| Formula | Space group | Case | Functional | Remark | Formation energy per atom [eV atom⁻¹] |
|---|---|---|---|---|---|
| BaAgP | P63/mmc | - | rev-vdW-DF2 | doubtful: it includes the strain energy of another functional's geometry | -0.79 |
| Sc$_4$TeY$_3$ | #65 | - | r²SCAN | - | 0.10 |
| Bi$_2$CuZr$_6$ | #189 | - | LAK | doubtful: it includes the strain energy of another functional's geometry | -0.26 |
| Al$_2$C$_3$Mo$_5$ | #166 | - | r²SCAN | - | -0.13 |
| HfO$_8$Ti$_3$ | #166 | - | HSE06 | doubtful: it includes the strain energy of another functional's geometry | -3.11 |
| Ni$_5$Pt$_3$ | #123 | - | PBEsol | - | -0.05 |
| Ca$_3$PdPt$_2$Sr | #166 | R-3m order with 25% unlike pairs | HSE06 | doubtful: it includes the strain energy of another functional's geometry | -0.78 |
| As$_3$GaIn$_5$Sb$_3$ | #156 | - | r²SCAN | - | -0.27 |
| Se$_6$SnTaTi | #156 | - | r²SCAN | doubtful: it includes the strain energy of another functional's geometry | -0.84 |
| Al$_6$AsNP$_4$ | #156 | - | r²SCAN | - | -0.68 |
| H$_{12}$O$_9$TeZn | #146 | - | PBEsol | - | -1.16 |
| Hg$_5$S$_8$Zn$_3$ | #6 | - | TM | doubtful: it includes the strain energy of another functional's geometry | -0.34 |